DFT results

When the (0001) facet of Mg₃Ag₂Ga₄Al₂ (P-3m1, no. 164) (12.2 Å thin film) is calculated with PBEsol, the specific surface energy is 0.78 J/m^2.

We ran HSE06 on the (110) surface of Ta2WAl (P4/mmm) (7.0 Å film) (remark: doubtful: it includes the strain energy of another functional's geometry) and found that its specific surface energy is 2.54 J/m^2.

We ran PET-OMAD-S (machine-learned potential) on the (110) surface of Ti3Sn (Cmcm) (15.0 Å film) and found that its specific surface energy is 1.57 J/m^2.

We ran HSE06 on the (11-20) facet of BaYZn₂Ge₂ (P-3m1, no. 164) (8.5 Å thin film) (remark: doubtful: it includes the strain energy of another functional's geometry) and found that its specific surface energy is 0.91 J/m^2.

When the (1 0 0) facet of NiCu (Pnma, no. 62) (10.5 Å thin film) is calculated with HSEsol (remark: doubtful: it includes the strain energy of another functional's geometry), the specific surface energy is 1.45 J/m^2.

When the (110) surface of MgC2 (P42/mnm) (13.9 Å film) is calculated with r2SCAN, the specific surface energy is 0.80 J/m^2.

We ran r2SCAN on the (1 0 1) facet of Sc₅Si₃ (I4/mcm, no. 140) (4.8 Å thin film) and found that its specific surface energy is 1.38 J/m^2.

We ran HSE06 on the (1 0 0) facet of BaPdGe₃ (I4mm, no. 107) (6.8 Å thin film) (remark: doubtful: it includes the strain energy of another functional's geometry) and found that its specific surface energy is 0.75 J/m^2.

When the (0 0 1) facet of Y₂Pt₆Al (C2/m, no. 12) (6.0 Å thin film) is calculated with HSE06 (remark: doubtful: it includes the strain energy of another functional's geometry), the specific surface energy is 0.87 J/m^2.

When the (1 1 0) facet of FrAt (Pm-3m, no. 221) (9.9 Å thin film) is calculated with HSE06, the specific surface energy is 0.10 J/m^2.

We ran r2SCAN on the (1 0 0) facet of FrNa₂SbS₄ (I-42m, no. 121) (11.0 Å thin film) and found that its specific surface energy is 0.26 J/m^2.

We ran HSE12s on the (11-20) facet of KCuTe (P6₃/mmc, no. 194) (8.8 Å thin film) (remark: doubtful: it includes the strain energy of another functional's geometry) and found that its specific surface energy is 0.34 J/m^2.

We ran PBEsol on the (1 1 0) facet of Sr₂MgSb₂ (Cmc2₁, no. 36) (9.2 Å thin film) and found that its specific surface energy is 0.83 J/m^2.

When the (1 0 0) facet of MnZn₂N₃ (Cmc2₁, no. 36) (4.7 Å thin film) is calculated with r2SCAN+rVV10 (remark: not the ground state; doubtful: it includes the strain energy of another functional's geometry), the specific surface energy is 1.46 J/m^2.

When the (0 0 1) facet of CsTiTe₂ (C2/c, no. 15) (5.9 Å thin film) is calculated with r2SCAN, the specific surface energy is 0.50 J/m^2.

We ran PET-MAD-S 1.6 (machine-learned potential) on the (0001) facet of Mg₃Bi₂ (R-3c, no. 167) (8.6 Å thin film) and found that its specific surface energy is 0.57 J/m^2.